Q: What does rev-vdW-DF2 give for Zr(NEtMe)4 adsorbed on bare Ir(111) (coverage 0.63 per nm², intact)?
A: The shortest Zr-Ir bond length between adsorbate and surface is 2.88 Å.